[WC] RuBi2O6 (C2/m, monoclinic): electronic density of states near the Fermi level (within about 0.4 eV) = 0.341 states/eV per atom
[MS-PBEl] Cr4Fe2AlGa (Pmmn, orthorhombic), (010) in-plane biaxial strain of -3%, no out-of-plane cell relaxation: electronic density of states near the Fermi level (within about 0.4 eV) = 0.655 states/eV per atom
[r2SCAN] C14 Laves phase TiCr2, (10-10) in-plane biaxial strain of -2.25%: electronic density of states near the Fermi level (within about 0.4 eV) = 0.659 states/eV per atom, mean biaxial stress (tension positive) = -8.333 GPa
[HSE06] Sr3MnFeO7 (I4mm, tetragonal): electronic density of states near the Fermi level (within about 0.4 eV) = 0.062 states/eV per atom, spin polarisation near the Fermi level = 99.94 %, highest spin magnetic moment among all atomic sites = 3.536 μB
[LDA] Nb6C5N (P-31m, trigonal), (0001) in-plane biaxial strain of -1.5%: electronic density of states near the Fermi level (within about 0.4 eV) = 0.449 states/eV per atom
[MS-B86bl] TiV2NbO8 (P2/m, monoclinic), under 5 GPa: electronic density of states near the Fermi level (within about 0.4 eV) = 0.336 states/eV per atom, spin polarisation near the Fermi level = 97.09 %, highest spin magnetic moment among all atomic sites = 1.411 μB
[LAK] Sr6TaO8 (Fm-3m, cubic): electronic density of states near the Fermi level (within about 0.4 eV) = 0.268 states/eV per atom
[PBEsol] V6Cr5In (Immm, orthorhombic) (remark: doubtful: the average over energy may be far from the value at the Fermi level itself, and can even change the other way): electronic density of states near the Fermi level (within about 0.4 eV) = 0.902 states/eV per atom